DFT results

Randomly distributed B_Si substitutional defects in nickel monosilicide (NiSi) (space group Pnma, #62) (defect-to-lattice-site ratio 6.2:100, corresponding to 12% of the silicon positions) was studied in LDA on PBEsol geometries (remark: a cell changed shape, which a film might not allow), where its density of states at the Fermi level equals 0.26 states/(eV atom).
Within r2SCAN on PBEsol geometries, randomly placed interstitial N atoms in Ru (space group P63/mmc) (6.2 per 100 lattice sites) is found to have a density of states at the Fermi level of 0.78 states/(eV atom).
Randomly placed B atoms on C sites in TaC (space group Fm-3m) (2.9 per 100 lattice sites, or 6% of the C sites) was studied in LDA on PBEsol geometries, where its density of states at the Fermi level equals 0.31 states/(eV atom).
Within PBEsol, randomly distributed Si_Co substitutional defects in cobalt monosilicide (CoSi) (space group P213, #198) (defect-to-lattice-site ratio 3.1:100, corresponding to 6% of the cobalt positions) is found to have a density of states at the Fermi level of 0.39 states/(eV atom).